{"formula": "Co(CO)3(NO) adsorbed on the Si-terminated (111) face of CoSi2 after preadsorption of 5.4 CH3 species per nm²", "case": "1.12 nm² of surface per periodic cell", "xc": "rev-vdW-DF2", "remark": "the surface itself rearranges", "shortest bond from adsorbate Co to surface Co [Å]": 2.71, "d(Co_ads–Si_surf), shortest [Å]": 2.74, "d(C_ads–Si_surf), shortest [Å]": 1.97, "d(N_ads–Si_surf), shortest [Å]": 1.80, "longest intra-adsorbate Co-C bond length [Å]": 1.92, "longest intra-adsorbate C-O bond length [Å]": 1.19}